Computed values

We ran ωB97M-V/SMD//B3LYP-D4 on the first transition state in the aqueous cleavage of the Si-N bond of Si(OSiH3)(NH2)2-NHSiH3 (a cluster model of silicon oxynitride) by HF2⁻ (3 further explicit waters, etchant at 1 mol/L, associative path; at this point: Si-F forms) and found that its Si-N Wiberg bond order (bond to the leaving group) is 0.82, its intrinsic atomic orbital charge on the central Si is 1.82 e, its intrinsic atomic orbital charge on the leaving N is -1.19 e and its Si-F Wiberg bond order (forming bond) is 0.10.
When intact Al–O bond near the amorphous ZrO2/amorphous Al2O3 interface (1.0 Å into the amorphous Al2O3 from interface 1, total charge 0, reaction: Al-O + H2 → Al-H + H-O) is calculated with RPBE + transition-state theory with a kT/h prefactor (remark: one path at one site in one model; not checked against measurements), the log10 of the zero-point-corrected forward rate per second (at 125 °C) is 7.3, the log10 of the zero-point-corrected forward rate per second (at 400 °C) is 9.8, the log10 of the zero-point-corrected reverse rate per second (at 125 °C) is 9.5 and the log10 of the zero-point-corrected reverse rate per second (at 400 °C) is 11.1.